DFT results

formula  system  method  remark  thermodynamic energy threshold E_thr at 0 K [eV]
gas-phase dissociative ionization e⁻ + ZrCl2(NMe2) → ZrCl2⁺ + NMe2 + 2 e⁻  -  PBE0-D3(BJ)//ωB97X-D3(BJ)  not checked against measurements  11.24
gas-phase dissociative ionization e⁻ + HfCl3(NHtBu) → HfCl3⁺ + NHtBu + 2 e⁻  -  PBE0-D3(BJ)//ωB97X-D3(BJ)  not checked against measurements  12.19
dissociative ionization of gas-phase SbF₃ by electron impact to give SbF₂⁺ + F + 2e⁻  -  ωB97M-V//ωB97X-D3(BJ)  not checked against measurements  13.59
gas-phase dissociative electron attachment e⁻ + Ru(Me-amd) → Ru + Me-amd⁻  Me-amd: N,N'-dimethylacetamidinato  B2GP-PLYP-D3(BJ)//ωB97X-D3(BJ)  not checked against measurements; a ground state's spin is unsure; an atom's spin-orbit lowering may be too small  1.19
the gas-phase dissociative ionization e⁻ + InMe(NH2) → InMe⁺ + NH2 + 2 e⁻  -  r2SCAN-D4//ωB97X-D3(BJ)  not checked against measurements  8.93
the gas-phase ion-pair formation e⁻ + Ru(allyl)(cod) → Ru(allyl)⁻ + cod⁺ + e⁻  cod: 1,5-cyclooctadiene  B2GP-PLYP-D3(BJ)//ωB97X-D3(BJ)  not checked against measurements; a ground state's spin is unsure; lacks the spin-orbit correction  11.51
gas-phase DI process e⁻ + (CF₃)₂C=CH₂ → 2e⁻ + CF₃C(CF₂)CH₂⁺ + F  parent molecule: hexafluoroisobutene  ωB97M-V//ωB97X-D3(BJ)  -  12.94
the gas-phase dissociative ionization e⁻ + AlMe(NCO) → AlMe + NCO⁺ + 2 e⁻  -  CCSD(T)//ωB97X-D3(BJ)  not checked against measurements  15.41
the gas-phase dissociative electron attachment e⁻ + RuCl2Br2 → RuCl2Br⁻ + Br  -  CCSD(T)//ωB97X-D3(BJ)  not checked against measurements; some of this molecule's thresholds have a large triples correction  -1.87
the gas-phase dissociative ionization e⁻ + RuCl2(CO)4 → RuCl(CO)4 + Cl⁺ + 2 e⁻  -  ωB97M-V//ωB97X-D3(BJ)  not checked against measurements  16.18
electron-induced dipolar dissociation of gaseous MoO₂I into I⁻ and MoO₂⁺  -  B2GP-PLYP-D3(BJ)//ωB97X-D3(BJ)  not checked against measurements; spin-contaminated  9.08
the gas-phase dissociative electron attachment e⁻ + SnMe3F → SnMe2F + CH3⁻  -  CCSD(T)//ωB97X-D3(BJ)  not checked against measurements  2.96
gas-phase ion-pair formation e⁻ + GaMe3(NHMe2) → GaMe2(NHMe2)⁺ + CH3⁻ + e⁻  -  r2SCAN-D4//ωB97X-D3(BJ)  not checked against measurements  8.04
CH₂FCH + H⁺ + 2e⁻ channel in the electron ionization of gas-phase CH₂FCH₂  parent molecule: 2-fluoroethyl radical  r2SCAN-D4//ωB97X-D3(BJ)  not checked against measurements; a ground state's spin is unsure  18.12
the gas-phase dissociative electron attachment e⁻ + InMe2(Me-amd) → InMe(Me-amd)⁻ + CH3  Me-amd: N,N'-dimethylacetamidinato  PBE0-D3(BJ)//ωB97X-D3(BJ)  not checked against measurements  1.55
gas-phase ion-pair formation e⁻ + SnCl(OEt) → Sn(OEt)⁺ + Cl⁻ + e⁻  -  PBE0-D3(BJ)//ωB97X-D3(BJ)  not checked against measurements  7.02